We ran r2SCAN meta-GGA on an O atom (bonded to 2 Ga and 1 Zn; 2.84 Å from the defect) at an O vacancy (charge +2; the missing O was bonded to 3 Ga and 1 Zn; nearest metals Ga at 1.9 Å, Zn at 2.4 Å, Ga at 2.4 Å, Ga at 2.5 Å and Ga at 3.2 Å) in gallium zinc oxide (amorphous, 5 Ga per 1 Zn) (remark: not checked against measurements; a learned potential made the glass; without the cell's charged background, about 0.2 eV higher per unit of positive charge; with the core hole its sign may differ) and found that its initial-state oxygen 1s core-electron binding energy minus its mean value in the film without defects is -0.03 eV and its ΔEB(O 1s, initial state) with respect to the same site in the defect-free cell is 0.16 eV.